DFT results

crystal, symmetry, case, functional, remark, result, measured
B3N2Sb, C2/m, -, LDA, -, density of states within about 0.4 eV of the Fermi energy 0.107 states/eV per atom, -
WMo2N3, Cmc21, under biaxial strain of +1.5% in the (001) plane, r²SCAN, -, density of states within about 0.4 eV of the Fermi energy 0.453 states/eV per atom; strain energy per atom 8.959 meV per atom; ⟨σ∥⟩ (tension positive) 9.621 GPa, -
HfZr3Se8, Cmmm, -, vdW-DF2, doubtful, density of states within about 0.4 eV of the Fermi energy 0.382 states/eV per atom, -
VGe2Sb, P3m1, -, LDA, -, density of states within about 0.4 eV of the Fermi energy 0.702 states/eV per atom, -
SnSi5C3Ge3, Cm, -, LAK, -, density of states within about 0.4 eV of the Fermi energy 0.191 states/eV per atom, -
LiNiO2, P4/mmm, -, GGA-PBEsol, -, density of states within about 0.4 eV of the Fermi energy 0.713 states/eV per atom; near-EF spin polarization -7.86 %; maximum local spin moment 0.117 Bohr magnetons, -
Nd2V2O7, Fd-3m, -, GGA-PBEsol, -, density of states within about 0.4 eV of the Fermi energy 1.349 states/eV per atom; near-EF spin polarization 98.84 %; maximum local spin moment 2.858 Bohr magnetons, -
AlB5As6, P-62m, -, PBE+D3(BJ), doubtful, density of states within about 0.4 eV of the Fermi energy 0.072 states/eV per atom, -
arsenic, Imma, P = 2 GPa, r²SCAN+rVV10, -, density of states within about 0.4 eV of the Fermi energy 0.120 states/eV per atom, -
hexagonal close-packed elemental silicon, -, -, optB88-vdW, -, density of states within about 0.4 eV of the Fermi energy 0.434 states/eV per atom; energy difference ΔE with respect to the Pm-3m phase 257.4 meV per atom, -
V4CP2, P-62m, -, BLYP, -, density of states within about 0.4 eV of the Fermi energy 0.677 states/eV per atom, -
MoZr5N6, P-6m2, -, SCAN, -, density of states within about 0.4 eV of the Fermi energy 0.408 states/eV per atom, -
HfZrNb2O8, P2/m, uniaxially strained by +0.8% along [001], GGA-PBE, doubtful, density of states within about 0.4 eV of the Fermi energy 0.637 states/eV per atom, -
Pt2SSe3, P21/m, -, LDA, -, density of states within about 0.4 eV of the Fermi energy 0.234 states/eV per atom, -
AlBAs2, Cm, -, LDA, -, density of states within about 0.4 eV of the Fermi energy 0.151 states/eV per atom, -
WVO4, Cmmm, spins alternating (010) planes, GGA-PBE, -, density of states within about 0.4 eV of the Fermi energy 0.539 states/eV per atom; maximum local spin moment 1.267 Bohr magnetons; energy relative to the ferromagnetically initialized configuration 37.61 meV per V atom, -
elemental iron, I4/mmm, under biaxial strain of -1% in the (001) plane, GGA-PBE, -, density of states within about 0.4 eV of the Fermi energy 1.220 states/eV per atom; maximum local spin moment 1.590 Bohr magnetons; strain energy per atom 3.350 meV per atom; ⟨σ∥⟩ (tension positive) -5.035 GPa, "unstrained Fe (γ, Fm-3m): ordered moment = 0.7 μB (for Fe, neutron diffraction)"
MgAl, R-3m, -, PBE+D4, -, density of states within about 0.4 eV of the Fermi energy 0.402 states/eV per atom, -
HfTi4Se10, P-3m1, P = 6 GPa, PBE+D3(BJ), -, density of states within about 0.4 eV of the Fermi energy 0.302 states/eV per atom, -
Mn2SbCl, P4mm, -, TPSS, doubtful, density of states within about 0.4 eV of the Fermi energy 0.403 states/eV per atom, -
V2CrTa3C6, C2/m, +1.6% biaxial strain in the (100) plane, GGA-PBEsol, -, density of states within about 0.4 eV of the Fermi energy 0.475 states/eV per atom; near-EF spin polarization 10.53 %; maximum local spin moment 1.545 Bohr magnetons; strain energy per atom 10.21 meV per atom; ⟨σ∥⟩ (tension positive) 10.13 GPa, -
Nb3WO8, Cmmm, -, optB88-vdW, -, density of states within about 0.4 eV of the Fermi energy 0.451 states/eV per atom, -
TiMoSe4, Pmma, P = 2 GPa, r²SCAN+rVV10, -, density of states within about 0.4 eV of the Fermi energy 0.519 states/eV per atom, -
BiRuO3, P4mm, -, AM05, -, density of states within about 0.4 eV of the Fermi energy 0.549 states/eV per atom, -